First-principles data

| formula | space group | case | functional | result |
|---|---|---|---|---|
| Zr3O | #182 | -1.5% uniaxial strain along [11-20], other dimensions held | DFT-PBEsol | mean distance to the nearest neighbour 2.235 Å; shortest distance from Zr to its first shell of neighbours 2.231 Å; longest distance from Zr to its first shell of neighbours 2.249 Å |
| MnNiP2 | P-3m1 | on the lattice of MnNiAs2 | DFT-PBE | mean distance to the nearest neighbour 2.450 Å; mean distance from the P site to its 6 nearest neighbours 2.467 Å |